Computed values

crystal & case & theory & remark & result \\
\hline
α-cristobalite SiO$_2$(101) with 4.9 Q³ silanols/nm² & surface O atom (bonded to H and Si, and to V of the adsorbate; donating an H bond to O; 0.1 Å below the adsorbate-free surface's top heavy atom) beside the adsorbed product of the step O-H* + VCl4 → O-VCl3* + HCl, coverage 0.61 per nm² & r²SCAN+rVV10 & the product may have lower forms & O–H bond length 0.97 Å; O–Si bond length 1.66 Å; surface–adsorbate O–V bond length 2.26 Å; H···O hydrogen-bond length (as donor) 2.24 Å \\
hydroxylated monoclinic HfO2(-111), with 2.3 terminal OH and 2.3 bridging OH per nm² & surface O atom (bonded to H and Hf, and to Si of the adsorbate; 0.3 Å above the adsorbate-free surface's top heavy atom) beside intact adsorbed SiMeCl3, coverage 0.76 per nm² & r²SCAN+rVV10 & at best metastable, as a reacted form is lower & O–H bond length 0.97 Å; O–Hf bond length 2.31 Å; surface–adsorbate O–Si bond length 1.71 Å \\
hydroxylated wurtzite ZnO(0001), with 5.6 bridging OH per nm² & O atom (in C5H14NOSn; bonded to H and Sn, and to Zn of the surface; donating an H bond to O) of the adsorbed product of the step O-Sn(iPr)(NMe2)2* + H2O → O-Sn(iPr)(NMe2)(OH)* + HNMe2 (earlier: Sn(iPr)(NMe2)3 binds at O-H and loses NMe2 as HNMe2), coverage 0.92 per nm² & r²SCAN+rVV10 & the slab has an unscreened polarization field; the product may have lower forms & O–H bond length 0.98 Å; O–Sn bond length 2.08 Å; d(O–Zn_surf) 1.99 Å; H···O hydrogen-bond length (as donor) 1.90 Å; height h above the top non-H atom of the adsorbate-free slab 0.5 Å \\
bixbyite In$_2$O$_3$ exposing an adsorbate-free (111) plane & O atom (bonded to H and C, and to In of the surface; donating an H bond to O) of intact adsorbed MeOH, coverage 0.56 per nm² & r²SCAN+rVV10 & - & O–H bond length 1.00 Å; O–C bond length 1.44 Å; d(O–In_surf) 2.33 Å; H···O hydrogen-bond length (as donor) 1.76 Å; height h above the top non-H atom of the adsorbate-free slab 1.1 Å \\